crystal & space group & system & theory & result \\
\hline
NiMoSi & P$\bar{6}$2m & external pressure of 3 GPa & DFT (PBEsol) & average DOS within approximately ±0.2 eV of the Fermi level 1.048 states/eV per atom \\
Hf$_{2}$TiC$_{3}$ & I4/mmm & - & DFT (PBE) & average DOS within approximately ±0.2 eV of the Fermi level 0.140 states/eV per atom; Voigt–Reuss–Hill shear modulus 176.7 GPa; Young's modulus E in the Hill approximation 425.1 GPa; elastic stiffness coefficient c$_{11}$ 472.6 GPa; elastic stiffness coefficient c$_{12}$ 135.9 GPa; elastic stiffness coefficient c$_{13}$ 105.6 GPa \\